First-principles data

r2SCAN+rVV10 gives antipolar orthorhombic (Pbca) ZrO2 with La on 6.25% of the cation sites and compensating vacancies on 1.56% of the O sites, with the dopants filling adjacent cation planes in turn, normal to the polar phase's b axis (no applied stress or strain, modeled with a Zr30La2O63 cell) (remark: not checked against measurements) an energy difference from the polar Pca2_1 phase, E − E(Pca2_1) of -11.6 meV per formula unit. HSE06 on r2SCAN+rVV10 geometries predicts that monoclinic (P21/c) HfO2 with Zr on 25% of the cation sites, with the dopants filling adjacent cation planes in turn, normal to the polar phase's b axis (stress-free, Hf24Zr8O64 cell) (remark: not checked against measurements) has an energy difference from the polar Pca2_1 phase, E − E(Pca2_1) of -67.4 meV per formula unit. HSE06 on r2SCAN+rVV10 geometries predicts that tetragonal (P42/nmc) Hf0.5Zr0.5O2 doped with Y on 6.25% of the cation sites, with compensating vacancies on 1.56% and uncompensated vacancies on 3.12% of the O sites (stress-free, Hf15Zr15Y2O61 SQS supercell, one configuration) (remark: the same calculation in r2SCAN+rVV10 missed its lab check) has an energy difference from the polar Pca2_1 phase, E − E(Pca2_1) of 6.6 meV per formula unit. DFT (PBEsol) predicts that (Sc, Nb)-codoped t-ZrO2 (P42/nmc) with dopants on 3.12% and 3.12% of cation sites, respectively (stress-free, Zr30ScNbO64 SQS supercell, one configuration) (remark: the same calculation in r2SCAN+rVV10 missed its lab check) has an energy difference from the polar Pca2_1 phase, E − E(Pca2_1) of 25.6 meV per formula unit. DFT-LDA predicts that antipolar orthorhombic (Pbca) HfO2 with Si on 6.25% of the cation sites (stress-free, one quasi-random Hf30Si2O64 cell) (remark: not checked against measurements) has an energy difference from the polar Pca2_1 phase, E − E(Pca2_1) of 8.8 meV per formula unit. DFT-LDA gives antipolar orthorhombic (Pbca) HfO2 with Al on 6.25% of the cation sites and compensating vacancies on 1.56% of the O sites, with the dopants filling adjacent cation planes in turn, normal to the polar phase's c axis (no applied stress or strain, modeled with a Hf30Al2O63 cell) (remark: not checked against measurements) an energy difference from the polar Pca2_1 phase, E − E(Pca2_1) of -8.3 meV per formula unit. DFT (PBEsol) predicts that tetragonal (P42/nmc) ZrO2 with Cd on 6.25% of the cation sites and compensating vacancies on 3.12% of the O sites (stress-free, one quasi-random Zr30Cd2O62 cell) (remark: the same calculation in r2SCAN+rVV10 missed its lab check) has an energy difference from the polar Pca2_1 phase, E − E(Pca2_1) of -8.5 meV per formula unit. DFT (r2SCAN) predicts that P21/c ZrO2 co-doped with 6.25% Gd and 3.12% Ce on the cation sublattice, charge-compensated by vacancies on 1.56% of O sites (stress-free, Zr29Gd2CeO63 SQS supercell, one configuration) (remark: not checked against measurements) has an energy difference from the polar Pca2_1 phase, E − E(Pca2_1) of -27.3 meV per formula unit. HSE06 on r2SCAN+rVV10 geometries predicts that antipolar orthorhombic (Pbca) ZrO2 doped with 6.25 cat.% Si (stress-free, Zr30Si2O64 SQS supercell, one configuration) (remark: not checked against measurements) has an energy difference from the polar Pca2_1 phase, E − E(Pca2_1) of 37.1 meV per formula unit. HSE06 on r2SCAN+rVV10 geometries gives antipolar orthorhombic (Pbca) HfO2 with C on 6.25% of the cation sites (stress-free, one quasi-random Hf30C2O64 cell) (remark: not checked against measurements) an energy difference from the polar Pca2_1 phase, E − E(Pca2_1) of -4.3 meV per formula unit. DFT (r2SCAN) gives t-Hf0.5Zr0.5O2:Fe (P42/nmc) with 18.8% Fe on the cation sublattice and 4.69% charge-compensating V_O on the O sublattice (stress-free, Hf13Zr13Fe6O61 SQS supercell, one configuration) (remark: the same calculation in r2SCAN+rVV10 missed its lab check; the tetragonal cell is distorted, and is tetragonal only on average) an energy difference from the polar Pca2_1 phase, E − E(Pca2_1) of -22.4 meV per formula unit. r2SCAN+rVV10 gives P21/c HfO2 co-doped with 6.25% Al and 3.12% Si on the cation sublattice, charge-compensated by vacancies on 1.56% of O sites (stress-free, Hf29Al2SiO63 SQS supercell, one configuration) (remark: not checked against measurements) an energy difference from the polar Pca2_1 phase, E − E(Pca2_1) of -32.9 meV per formula unit. r2SCAN+rVV10 predicts that C-doped orthorhombic Pbcn HfO2 with 3.12% of cation sites doped (stress-free, Hf31CO64 SQS supercell, one configuration) (remark: not checked against measurements) has an energy difference from the polar Pca2_1 phase, E − E(Pca2_1) of 93.7 meV per formula unit. DFT (r2SCAN) predicts that co-substituted antipolar Pbca-ZrO2 with Y at a cation fraction of 12.5% and F at an anion fraction of 6.25% (stress-free, Zr28Y4O60F4 SQS supercell, one configuration) (remark: not checked against measurements) has an energy difference from the polar Pca2_1 phase, E − E(Pca2_1) of -8.2 meV per formula unit. r2SCAN+rVV10 gives non-polar orthorhombic (Pbcn) HfO2 with Al on 12.5% of the cation sites and compensating vacancies on 3.12% of the O sites, with the dopants filling adjacent cation planes in turn, normal to the polar phase's c axis (stress-free, Hf28Al4O62 cell) (remark: not checked against measurements) an energy difference from the polar Pca2_1 phase, E − E(Pca2_1) of 44.3 meV per formula unit. DFT (PBEsol) predicts that antipolar orthorhombic (Pbca) HfO2 with Ce on 12.5% of the cation sites, with the dopants clustered on neighbouring sites (no applied stress or strain, modeled with a Hf28Ce4O64 cell) (remark: not checked against measurements) has an energy difference from the polar Pca2_1 phase, E − E(Pca2_1) of -10.7 meV per formula unit. DFT (PBEsol) predicts that N-doped antipolar Pbca HfO2 (3.12% of anion sites) with charge-compensating vacancies on 1.56% of the O sites (no applied stress or strain, modeled with a Hf32O61N2 cell) (remark: not checked against measurements) has an energy difference from the polar Pca2_1 phase, E − E(Pca2_1) of -13.5 meV per formula unit. DFT-LDA gives antipolar orthorhombic (Pbca) ZrO2 with Ga on 6.25% of the cation sites, Sc on 6.25% of the cation sites and compensating vacancies on 3.12% of the O sites (stress-free, one quasi-random Zr28Ga2Sc2O62 cell) (remark: not checked against measurements; the polar phase is strongly distorted) an energy difference from the polar Pca2_1 phase, E − E(Pca2_1) of -5.4 meV per formula unit. HSE06 on r2SCAN+rVV10 geometries gives Hf0.75Zr0.25O2 in the antipolar orthorhombic Pbca structure with a non-compensated O vacancy content of 1.56% (per O site) (stress-free, Hf24Zr8O63 SQS supercell, one configuration) (remark: not checked against measurements) an energy difference from the polar Pca2_1 phase, E − E(Pca2_1) of -12.6 meV per formula unit. r2SCAN+rVV10 gives t-phase ZrO2 (space group P42/nmc) with 9.38 cation% Ce (stress-free, Zr29Ce3O64 SQS supercell, one configuration) (remark: this method missed its lab check) an energy difference from the polar Pca2_1 phase, E − E(Pca2_1) of 8.2 meV per formula unit. DFT (r2SCAN) predicts that antipolar orthorhombic (Pbca) HfO2 with Sn on 6.25% of the cation sites (stress-free, one quasi-random Hf30Sn2O64 cell) (remark: not checked against measurements) has an energy difference from the polar Pca2_1 phase, E − E(Pca2_1) of -14.0 meV per formula unit. DFT (PBEsol) gives tantalum and nitrogen co-doped monoclinic Hf0.5Zr0.5O2 (P21/c) with cation-site and anion-site dopant fractions of 3.12% and 1.56% respectively (stress-free, Zr16Hf15TaO63N SQS supercell, one configuration) (remark: not checked against measurements) an energy difference from the polar Pca2_1 phase, E − E(Pca2_1) of -59.2 meV per formula unit. DFT-LDA gives antipolar orthorhombic (Pbca) HfO2 with Zn on 9.38% of the cation sites and compensating vacancies on 4.69% of the O sites (stress-free, one quasi-random Hf29Zn3O61 cell) (remark: not checked against measurements) an energy difference from the polar Pca2_1 phase, E − E(Pca2_1) of -11.4 meV per formula unit. DFT (PBEsol) gives tetragonal (P42/nmc) ZrO2 with In on 6.25% of the cation sites and Nb on 6.25% of the cation sites (stress-free, one quasi-random Zr28In2Nb2O64 cell) (remark: the same calculation in r2SCAN+rVV10 missed its lab check) an energy difference from the polar Pca2_1 phase, E − E(Pca2_1) of 27.8 meV per formula unit.